DFT results

According to r2SCAN, neutral Cu(i) in Os3Sn15O14 (Cm) (32-atom host supercell) has a maximum host-atom displacement of 0.245 Å.